Calculated properties

Q: What does DFT-HSE06 give for a defect pair of N at the O position and Ga at the Al position in corundum (Al₂O₃) (charge 0, spin 1/2, about C1 symmetry, nucleus: O with 4 Al at 1.86 to 1.97 Å, 2.83 Å from the atom with the most spin)?
A: The ¹⁷O principal hyperfine coupling constant (smallest in magnitude) is -0.89 MHz, the ¹⁷O A-tensor eigenvalue of intermediate magnitude is -0.91 MHz, the largest-magnitude principal value of the ¹⁷O hyperfine tensor is -8.57 MHz and the core-polarisation term of the isotropic ¹⁷O HFCC is 1.80 MHz.

Task: estimate the DFT-HSE06 result for a defect pair of an O-site vacancy and Zr at the La position in hexagonal La₂O₃ (space group P3̄m1) (charge -2, spin 3/2, on the O site with 4 La at a mean 2.39 Å, about C3v symmetry, nucleus: O with 4 La at 2.34 to 2.49 Å, 5.9 Å from the atom with the most spin).
Answer: ¹⁷O principal hyperfine coupling constant (smallest in magnitude) -2.00 MHz, ¹⁷O A-tensor eigenvalue of intermediate magnitude -2.00 MHz, largest-magnitude principal value of the ¹⁷O hyperfine tensor -2.69 MHz and core-polarisation term of the isotropic ¹⁷O HFCC 0.13 MHz

Q: What does DFT-HSE06 give for a defect pair of La at the Zr position and Cl at the O position in monoclinic ZrO₂ (space group P2₁/c) (charge +1, spin 1/2, on the O site with 3 Zr at a mean 2.09 Å, about C1 symmetry, nucleus: O with 3 Zr at 2.22 to 2.32 Å and 1 Cl at 2.35 Å, with the most spin) (remark: this charge is never the stable one)?
A: The ¹⁷O principal hyperfine coupling constant (smallest in magnitude) is 66.5 MHz, the ¹⁷O A-tensor eigenvalue of intermediate magnitude is 67.2 MHz, the largest-magnitude principal value of the ¹⁷O hyperfine tensor is -287 MHz and the core-polarisation term of the isotropic ¹⁷O HFCC is 102 MHz.

Task: estimate the DFT-HSE06 result for Pt at the Hf position in HfZrO₄ (space group Pc) (polar orthorhombic phase, Hf and Zr in alternate (001) planes, charge -3, spin 1/2, about C1 symmetry, nucleus: O with 1 Pt at 2.00 Å, 2 Zr at 2.04 to 2.44 Å and 1 Hf at 2.20 Å, 2.0 Å from the atom with the most spin, mean of 2 alike) (remark: this charge is never the stable one).
Answer: ¹⁷O principal hyperfine coupling constant (smallest in magnitude) -2.96 MHz, ¹⁷O A-tensor eigenvalue of intermediate magnitude -3.70 MHz, largest-magnitude principal value of the ¹⁷O hyperfine tensor -10.2 MHz and core-polarisation term of the isotropic ¹⁷O HFCC 0.84 MHz

Task: estimate the DFT-HSE06 result for a defect pair of N at the O position and Cl at the O position in monoclinic Ga₂O₃ (charge +1, spin 1/2, on the O site with 3 Ga at a mean 1.91 Å and the O site with 3 Ga at a mean 1.87 Å, about C1 symmetry, nucleus: O with 3 Ga at 1.80 to 1.95 Å, 2.97 Å from the atom with the most spin).
Answer: ¹⁷O principal hyperfine coupling constant (smallest in magnitude) -0.97 MHz, ¹⁷O A-tensor eigenvalue of intermediate magnitude -0.98 MHz, largest-magnitude principal value of the ¹⁷O hyperfine tensor -11.4 MHz and core-polarisation term of the isotropic ¹⁷O HFCC 2.67 MHz

Q: What does DFT-HSE06 give for a defect pair of O at the P position and O at the P position in zinc-blende InP (charge +1, spin 1/2, about Cs symmetry, nucleus: O with 4 In at 2.27 to 2.43 Å, part of the defect, 2.43 Å from the atom with the most spin) (remark: this charge is never the stable one)?
A: The ¹⁷O principal hyperfine coupling constant (smallest in magnitude) is -97.7 MHz, the ¹⁷O A-tensor eigenvalue of intermediate magnitude is -98.2 MHz, the largest-magnitude principal value of the ¹⁷O hyperfine tensor is -126 MHz and the core-polarisation term of the isotropic ¹⁷O HFCC is 5.90 MHz.

Task: estimate the DFT-HSE06 result for Tc on Si's site in α-quartz SiO2 (space group P3221) (charge +1, spin 1, about C2 symmetry, nucleus: O with 2 Si at 1.60 to 1.62 Å, 3.53 Å from the atom with the most spin, mean of 2 alike).
Answer: ¹⁷O principal hyperfine coupling constant (smallest in magnitude) -0.24 MHz, ¹⁷O A-tensor eigenvalue of intermediate magnitude -0.30 MHz, largest-magnitude principal value of the ¹⁷O hyperfine tensor -1.23 MHz and core-polarisation term of the isotropic ¹⁷O HFCC 0.11 MHz

Task: estimate the DFT-HSE06 result for a defect pair of Si at the Ge position and F at the O position in quartz-type GeO₂ (charge 0, spin 1/2, about C1 symmetry, nucleus: O with 2 Ge at 1.74 to 1.77 Å, 1.77 Å from the atom with the most spin) (remark: this charge is never the stable one).
Answer: ¹⁷O principal hyperfine coupling constant (smallest in magnitude) -64.5 MHz, ¹⁷O A-tensor eigenvalue of intermediate magnitude -65.3 MHz, largest-magnitude principal value of the ¹⁷O hyperfine tensor -123 MHz and core-polarisation term of the isotropic ¹⁷O HFCC 14.8 MHz